Q: What does DFT (r2SCAN) give for AuTiHf$_2$N (#123)?
A: The unscreened plasma energy of free electrons is 3.04 eV, the lowest plasmon is 13.88 eV, the sunlight absorbed by an opaque piece is 48 %, the daylight through a 10 nm film is 23 % and the mean interband ε2 from 800 to 2500 nm is 22.

Q: What does hybrid DFT (HSE06) give for TiNp$_2$K$_2$S$_6$ (#12)?
A: The calculated least direct gap is 0.71 eV.

Q: What does DFT (r2SCAN) give for Fe$_9$W$_2$Ta (#166)?
A: The states at Fermi level with spin-orbit coupling is 0.82 per eV per atom and the cohesive energy with spin-orbit coupling is 5.17 eV/atom.

Q: What does DFT (r2SCAN) give for IrFeNb (#74)?
A: The elastic constant (C11) is 372 GPa, the elastic constant (C12) is 136 GPa, the elastic constant (C13) is 193 GPa, the elastic constant (C22) is 434 GPa, the elastic constant (C23) is 156 GPa and the elastic constant (C33) is 369 GPa.

Q: What does DFT (r2SCAN) give for SnCaLi$_2$S$_4$ (#121)?
A: The nearest neighbours (Sn–S) is 2.39 Å, the nearest neighbours (Li–S) is 2.43 Å and the nearest neighbours (Ca–S) is 2.91 Å.

Task: estimate the r²SCAN+rVV10 result for C$_3$H$_5$N$_5$O$_6$ (#2).
Answer: elastic constant (C11) 36.4 GPa, elastic constant (C12) 15.1 GPa, elastic constant (C13) 20.0 GPa, elastic constant (C22) 32.5 GPa, elastic constant (C23) 14.7 GPa and elastic constant (C33) 26.4 GPa

Q: What does r²SCAN shifted to the HSE06 gap give for monoclinic TmPb₂SbO₆ (#12) (remark: 4f levels left out)?
A: The onset of direct absorption at 1 per μm is 3.58 eV, the calculated onset above band gap is 0.16 eV, the onset of direct absorption at 10 per μm is 4.46 eV, the direct absorption at 589 nm is 0.00 per μm and the efficiency of an ideal solar cell 0.5 μm thick by direct absorption is 0.8 %.

Task: estimate the hybrid DFT (HSE06) result for Fe$_2$MgI$_8$ (#12).
Answer: sizes of the largest moments within atomic spheres (Fe) 3.86 μB and sizes of the largest moments within atomic spheres (I) 0.15 μB

Q: What does DFT (r2SCAN) give for NpLi$_3$Sb$_2$Se$_6$ (#12)?
A: The hole mass (at 15° from the normal to the ab plane) is 9.7 m_e, the hole mass (along b) is 11 m_e and the hole mass (at 15° from a) is 43 m_e.

Task: estimate the r²SCAN+U result for Ac2NiSnO6 (P21/c).
Answer: nearest neighbours (Sn–O) 2.06 Å, nearest neighbours (Ni–O) 2.09 Å and nearest neighbours (Ac–O) 2.52 Å

Q: What does DFT (r2SCAN) give for CrZnAl2 (I4/mmm)?
A: The net moment is 0.00 μB per atom.

Task: estimate the r²SCAN shifted to the HSE06 gap result for B$_4$PoO$_8$ (#15).
Answer: refractive index at 589 nm (along b) 1.94, refractive index at 589 nm (at 30° from a) 1.98 and refractive index at 589 nm (at 55° from c) 2.03

Task: estimate the r²SCAN+U result for TiSrKF$_6$ (#74).
Answer: electron mass (along a) 4.5 m_e

Task: estimate the r²SCAN+rVV10 result for C6H4Cl4GaNSTe (P-1).
Answer: electrons per atom (filled shells, N 2p) 3.7, band centre from the valence band top (filled shells, N 2p) -4.26 eV, electrons per atom (filled shells, H 1s) 0.7, band centre from the valence band top (filled shells, H 1s) -5.64 eV, electrons per atom (filled shells, Ga 4s) 0.9 and band centre from the valence band top (filled shells, Ga 4s) -8.65 eV

Task: estimate the r²SCAN+U result for PaCrLi$_4$O$_6$ (#5).
Answer: electron density of states mass 17 m_e, effective density of conduction states at 300 K 1.7e+21 per cm³, distance to the next conduction band of its spin 0.01 eV, hole mass 15 m_e, hole density of states mass 13 m_e and effective density of valence states at 300 K 1.1e+21 per cm³

Q: What does r²SCAN+rVV10 give for CdN$_2$H$_6$Br$_2$ (#12)?
A: The mean electron mass is 0.34 electron masses.

Q: What does DFT (r2SCAN) give for Ga$_5$ZnAg$_6$ (#12)?
A: The elastic constant (C44) is 5.0 GPa, the elastic constant (C55) is 15.3 GPa, the elastic constant (C66) is 22.3 GPa, the elastic constant (C15) is 21.5 GPa, the elastic constant (C25) is -10.1 GPa and the elastic constant (C35) is 11.8 GPa.

Task: estimate the r²SCAN shifted to the HSE06 gap result for ordered GeSe$_{0.75}$S$_{0.25}$ (#31).
Answer: refractive index at long wavelengths 4.49, electronic permittivity 20.1, refractive index at 589 nm 5.84, birefringence at long wavelengths 0.887, birefringence at 589 nm 1.841 and onset of direct absorption at 1 per μm 1.22 eV

Q: What does r²SCAN+U give for PuUO$_5$ (#15)?
A: The volume is 16.1 Å³ per atom.

Task: estimate the DFT (r2SCAN) result for SnAl$_3$Au$_4$Ca$_2$ (#115).
Answer: unscreened plasma energy of free electrons 5.19 eV, least unscreened plasma energy over polarisations 3.50 eV, lowest plasmon 11.22 eV, plasmonic quality −ε1/ε2 at 633 nm 0.47, sunlight absorbed by an opaque piece 30 % and daylight through a 10 nm film 27 %

Q: What does r²SCAN+rVV10 give for Sr$_3$SbN (#194)?
A: The electrons per atom (filled shells, Sb 5s) is 1.8, the band centre from the valence band top (filled shells, Sb 5s) is -8.51 eV, the electrons per atom (filled shells, Sb 5p) is 4.9, the band centre from the valence band top (filled shells, Sb 5p) is -1.68 eV, the electrons per atom (filled shells, N 2p) is 4.8 and the band centre from the valence band top (filled shells, N 2p) is -1.49 eV.

Task: estimate the DFT (r2SCAN) result for ZnAu$_5$Ag$_4$ (#123).
Answer: nearest neighbours (Au–Zn) 2.72 Å and nearest neighbours (Ag–Au) 2.91 Å

Task: estimate the r²SCAN+rVV10 result for ZrNH$_3$F$_4$ (#2).
Answer: nearest neighbours (N–H) 1.02 Å, nearest neighbours (H–F) 1.91 Å and nearest neighbours (Zr–F) 1.97 Å

Q: What does DFT (r2SCAN) give for osmium dioxide (OsO$_2$) (#205)?
A: The electrons per atom (filled shells, Os 5d) is 5.8, the band centre from the Fermi level (filled shells, Os 5d) is -3.07 eV, the electrons per atom (filled shells, O 2p) is 4.8 and the band centre from the Fermi level (filled shells, O 2p) is -5.83 eV.